DFT results

r2SCAN meta-GGA predicts that a neutral Pb monovacancy in orthorhombic InPb2I5 (Fmmm) (32-atom supercell, referenced to the pure elements) has a defect formation enthalpy ΔH_f of 2.9 eV.

r²SCAN+D3(BJ)-ATM predicts that a neutral As monovacancy (site 3 of 6) in rhombohedral ordered Ga0.375Al0.625P0.25As0.75 (R3m) (48-atom supercell, referenced to the pure elements) has a defect formation enthalpy ΔH_f of 3.9 eV.

r2SCAN meta-GGA gives a neutral Sb monovacancy (site 4 of 4) in monoclinic InGa4AlSb6 (Cm) (36-atom supercell, referenced to the pure elements) (remark: doubtful) a defect formation enthalpy ΔH_f of 2.9 eV.

PET-OMat-S (machine-learned potential) predicts that a neutral native Se interstitial in trigonal MgZn5Se2Te4 (P3m1) (36-atom supercell, referenced to the pure elements) has a defect formation enthalpy ΔH_f of 1.1 eV.

vdW-DF-C09 predicts that a neutral Sb vacancy in Rh4Sn3Sb (Pm) (32-atom cell, from the pure elements) (remark: doubtful: it includes the strain energy of another functional's geometry) has a defect formation enthalpy ΔH_f of 4.0 eV.

DFT (PBEsol) gives a neutral O monovacancy in rhombohedral Sr2YAsO6 (R-3) (30-atom supercell, referenced to the pure elements) a defect formation enthalpy ΔH_f of 4.3 eV.

AM05 gives a neutral In monovacancy (site 2 of 3) in tetragonal PdIn6 (P4/mmm) (28-atom supercell, Pd-rich conditions) (remark: doubtful: it includes the strain energy of another functional's geometry) a defect formation enthalpy ΔH_f of 0.4 eV.

HSE06 hybrid DFT predicts that a neutral Nb monovacancy (site 4 of 5) in tetragonal Nb14VPt (P4/mmm) (32-atom supercell, referenced to the pure elements) (remark: doubtful: it includes the strain energy of another functional's geometry) has a defect formation enthalpy ΔH_f of 3.4 eV.

r²SCAN-L predicts that a neutral Sc antisite on the Ga site (site 2 of 3) in orthorhombic Sc4PdGa3 (Pmm2) (32-atom supercell, referenced to the pure elements) (remark: doubtful: it includes the strain energy of another functional's geometry) has a defect formation enthalpy ΔH_f of 1.8 eV.

r2SCAN meta-GGA gives the neutral H interstitial in orthorhombic CoNi3Ge2Si2 (Amm2) (32-atom supercell, referenced to the pure elements) a defect formation enthalpy ΔH_f of 0.8 eV.

MACE-MPA-0 (machine-learned potential) predicts that the neutral O interstitial in orthorhombic CaCu2In (Pmma) (32-atom supercell, referenced to the pure elements) has a defect formation enthalpy ΔH_f of -3.2 eV.

HSE06 hybrid DFT predicts that a neutral Hf monovacancy in rhombohedral HfTa2Nb2C5 (R-3m) (40-atom supercell, referenced to the pure elements) (remark: doubtful: it includes the strain energy of another functional's geometry) has a defect formation enthalpy ΔH_f of 7.2 eV.

DFT (PBEsol) gives a neutral Al vacancy (site 3 of 3) in GaAlAs2 (Pm) (48-atom cell, from the pure elements) a defect formation enthalpy ΔH_f of 3.8 eV.

r2SCAN meta-GGA predicts that a neutral Pt monovacancy (site 5 of 5) in tetragonal MgHfPt14 (P4/mmm) (32-atom supercell, referenced to the pure elements) has a defect formation enthalpy ΔH_f of 1.3 eV.

HSE06 hybrid DFT predicts that a neutral Au antisite on the Pt site in cubic Ca2PtAu (Fm-3m) (32-atom supercell, referenced to the pure elements) (remark: doubtful: it includes the strain energy of another functional's geometry) has a defect formation enthalpy ΔH_f of 0.5 eV.

DFT (PBEsol) predicts that a neutral S monovacancy (site 3 of 3) in orthorhombic ordered W0.5Mo0.5S1.5Se0.5 (Imm2) (24-atom supercell, referenced to the pure elements) (remark: doubtful: it includes the strain energy of another functional's geometry) has a defect formation enthalpy ΔH_f of 3.5 eV.

r²SCAN+SOC predicts that a neutral Pd monovacancy (10-fold site) in monoclinic Ca3Pd4Bi2 (C2/m) (36-atom supercell, referenced to the pure elements) (remark: doubtful: it includes the strain energy of another functional's geometry) has a defect formation enthalpy ΔH_f of 0.3 eV.

MS0 predicts that a neutral Ge antisite on the S site (5-fold site) in triclinic Ge6S3SeTe2 (P1) (24-atom supercell, referenced to the pure elements) (remark: doubtful: it includes the strain energy of another functional's geometry) has a defect formation enthalpy ΔH_f of 1.4 eV.

PET-OMat-S (machine-learned potential) predicts that a neutral Zr antisite on the Sb site in hexagonal Zr4AlC2Sb (P-6m2) (32-atom supercell, referenced to the pure elements) has a defect formation enthalpy ΔH_f of 1.3 eV.

r²SCAN+rVV10 predicts that a neutral Sr vacancy (next to 6 As, 3 Cu and 3 Fe) in Sr3Cu2Fe2As4 (P-3m1) (33-atom cell, from the pure elements) (remark: doubtful: it includes the strain energy of another functional's geometry) has a defect formation enthalpy ΔH_f of 3.6 eV.

r²SCAN+SOC predicts that a neutral Cs monovacancy in monoclinic CsPdTe (C2/m) (36-atom supercell, referenced to the pure elements) (remark: doubtful: it includes the strain energy of another functional's geometry) has a defect formation enthalpy ΔH_f of 2.4 eV.

MS-B86bl gives a neutral P monovacancy (site 3 of 3) in monoclinic Ga7P3As3Sb (Cm) (42-atom supercell, referenced to the pure elements) (remark: doubtful: it includes the strain energy of another functional's geometry) a defect formation enthalpy ΔH_f of 3.2 eV.

r2SCAN meta-GGA predicts that a neutral Sn antisite on the Se site (next to 3 Ca, 1 Mn and 2 Sn) in monoclinic Ca2MnSnSe4 (P2/m) (32-atom supercell, referenced to the pure elements) has a defect formation enthalpy ΔH_f of 3.9 eV.

r2SCAN meta-GGA gives a neutral As monovacancy (7-fold site) in monoclinic Ba2Cd2As3 (C2/m) (42-atom supercell, referenced to the pure elements) a defect formation enthalpy ΔH_f of 2.8 eV.